Simulation summary

YInN2 in No. 123 by LAK → ΔE_f -0.90 eV atom⁻¹
KMgSb in P4/nmm, -1.5% biaxial strain in the (001) plane by GGA-PBEsol (remark: doubtful) → direction-averaged hole mass m_h (harmonic mean) 0.492 m0
Ti3Fe6Sn2C in No. 164 by PET-OMat-S (machine-learned potential) → compression modulus 161 GPa
C in No. 148 by r²SCAN → calculated E_g 3.73 eV; vs lab value: C (diamond, Fd-3m): band gap 5.4 eV (300 K)
Sr2CrReO6 in Fm-3m, +1% biaxial strain in the (001) plane by GGA-PBE (remark: doubtful) → theoretical density 6.852 g cm⁻³, nearest-neighbor distance averaged over all atoms 2.133 angstrom, shortest Sr–neighbor distance in the first coordination shell 2.787 angstrom, longest center-to-vertex distance in the Sr coordination polyhedron 2.810 angstrom, (001) out-of-plane strain -0.704 %
VNbS4 in No. 10 by GGA-PBEsol → total magnetic moment per atom 0.16 μ_B/atom
ordered VS1.75Se0.25 in No. 160 by GGA-PBE → density of states N(E) averaged over approximately E_F ± 0.4 eV 0.632 states/eV per atom, spin polarization P close to the Fermi level 30.08 %, highest spin moment of any atom 0.970 μ_B
RuCoNiSi6 in I4mm, at 6 GPa by MACE-MPA-0 (machine-learned potential) → volume per atom 13.4 Å3/atom
LaYPt4Ge4 in P4mm by PET-MAD-S 1.6 (machine-learned potential) → compression modulus 121 GPa
Sn2CGe in No. 156 by PET-OMat-S (machine-learned potential) → lowest Γ-point phonon frequency excluding acoustic modes (imaginary reported as negative) 54.44 1/cm
Mn2STe in Pm, +0.75% uniaxial strain along [100] by GGA-PBE → calculated E_g 0.22 eV
ordered W0.5Mo0.5S2, two-dimensional structure, uniaxial strain of +1% in the sheet plane, transverse to the shortest primitive vector by GGA-PBEsol → electron affinity 4.10 eV
LiFeAs2O7 in C2 by GGA-PBEsol → calculated E_g 0.62 eV
ordered Zr0.5Hf0.5O2 in No. 115 by GGA-PBEsol → calculated lowest direct band-gap energy E_dir 4.323 eV
PtNi3Si4 in No. 6 by r²SCAN (remark: doubtful: it includes the strain energy of another functional's geometry) → ΔE_f -0.52 eV atom⁻¹
ordered Ba0.75Sr0.25Te in No. 221 by DFT-LDA → volume per atom 39.3 Å3/atom